Computed values

porous organosilicate glass (SiCOH) with two methyl groups to three Si (modelled as Si27C18O45H54), reaction Si-O + HCl → Si-Cl + H-O of one molecule with one Si-O bond, at one 1.62 Å bond picked as typical, with the attacked Si bonded to 3 O and 1 C, and the leaving O to 2 Si at an angle of 150° to the bond, with the molecule beside it, before it reacts by r2SCAN+rVV10 (remark: the glass is a bond-switching model) => Si···O separation of the attacked centre and the leaving atom 1.62 Å, separation between the Si under attack and the incoming molecule's Cl 5.05 Å, distance of the transferred hydrogen atom from the molecule's chlorine atom 1.30 Å, d(O_leaving–H_transferred) 4.40 Å
non-crystalline SiO2, reaction Si-O + CH3OH → Si-OCH3 + H-O of one molecule with one Si-O bond, at one 1.62 Å bond picked as typical, with the attacked Si bonded to 4 O, and the leaving O to 2 Si at an angle of 142° to the bond, in the product by r2SCAN+rVV10 (remark: a learned potential made the glass) => Si···O separation of the attacked centre and the leaving atom 3.24 Å, separation between the Si under attack and the incoming molecule's O 1.60 Å, distance of the transferred hydrogen atom from the molecule's oxygen atom 2.63 Å, d(O_leaving–H_transferred) 0.97 Å
non-crystalline MgSiO3, reaction Si-O + HF → Si-F + H-O of one molecule with one Si-O bond, at one 1.59 Å bond picked for a low transition state, with the attacked Si bonded to 4 O, and the leaving O to 1 Si and 2 Mg at angles of 90° and 135° to the bond, in the product by r2SCAN+rVV10 (remark: a learned potential made the glass; other bonds change too; the attacked bond doesn't fully break) => Si···O separation of the attacked centre and the leaving atom 1.74 Å, separation between the Si under attack and the incoming molecule's F 1.80 Å, distance of the transferred hydrogen atom from the molecule's fluorine atom 1.93 Å, d(O_leaving–H_transferred) 0.97 Å